r²SCAN+rVV10 predicts that HfZr$_{3}$N$_{4}$ (Pm$\bar{3}$m, #221) has a net magnetization of 0.0 μB/atom.
revTPSS predicts that CaNiGe (P2$_{1}$/c, #14) has a net magnetization of 0.0 μB/atom.